DFT results

Crystal; Symmetry; Theory; Shear modulus of elasticity [GPa]; Elastic modulus (E) [GPa]
TiPdPt₂; P4/mmm; r²SCAN; 115; 296
PbSnTe₂; Pmc2₁; r2SCAN+rVV10; 15; 38
SrSnNb₄O₁₂; P1̄; r²SCAN; 54; 136
Sc6Al2N; Fm-3m; r²SCAN; 54; 134
MgIrO₄; P2₁/c; r²SCAN; 78; 204
Hf₂Zn₂N; P3̄m1; r²SCAN; 89; 220
KZn₄P₃; Cmcm; r²SCAN; 37; 92
LiBiO₃; Pnna; r2SCAN+rVV10; 47; 120
BaLuHO₂; P3₂21; r²SCAN; 52; 132
NbMnSi; Pnma; r²SCAN; 122; 301
MgBe₃Te₄; I4̄2m; r2SCAN+rVV10; 30; 75
Sc4GeS2; Cmcm; r2SCAN+rVV10; 53; 135